Calculated properties

Q: What does HSE give for an O vacancy with added 2 H near the interface of SiO2 on Si0.75Ge0.25(001) strained to Si (at a depth of 0.3 Å in the Si0.75Ge0.25 from interface 1) (remark: one site in one model; one charge is only metastable; this method missed its lab check)?
A: The trap energy E_T − E_V for the +2/0 transition, with respect to the Si0.75Ge0.25 valence band is -0.83 eV and the trap energy E_T − E_V for the +1/0 transition, with respect to the Si0.75Ge0.25 valence band is -1.99 eV.